DFT results

formula & symmetry & system & theory & remark & result \\
\hline
B2 CoGa & - & uniaxial strain ε = +1% along [001] & PET-OMAD-S (machine-learned potential) & without LO-TO splitting & highest phonon wavenumber at q = 0 (without LO–TO splitting) 239 cm⁻¹ \\
Ag2HgGeTeSSe2 & #1 & - & mBJ & doubtful & harmonic average of the effective mass of holes over crystal directions 0.829 m_e \\